amorphous mixed oxide of indium, gallium and zinc in the atomic proportions 2:1:3, O atom (bonded to 1 Ga and 3 Zn; 3.96 Å from the defect) at an O vacancy (charge +2; the missing O was bonded to 1 In and 2 Zn; nearest metals Zn at 2.2 Å, Zn at 2.3 Å, In at 2.4 Å, Zn at 3.1 Å and In at 3.1 Å) by LAK on r2SCAN geometries (remark: such values missed their lab check; a learned potential made the glass) -> ¹⁷O C_Q -3.65 MHz